Computed values

Formula	Case	Method	Remark	E_seg^FS, solute from a bulk substitutional site in Rh to the Rh fracture surface (negative = binding) [eV]
interfacial Cr in the Rh(111)/Al2O3(0001) coincidence interface (alpha polymorph of Al2O3, Al-terminated)	interfacial solute density of one atom per 0.75 nm², 3:1 surface cells in coincidence at 30°, Al2O3 side strained by -2.2% and -2.2%	DFT-r2SCAN	not checked against measurements; an idealized interface, with no sites tried inside the Al2O3; the cell's two interfaces act on each other across the thin layer; the host has moments that may be an artifact	-0.31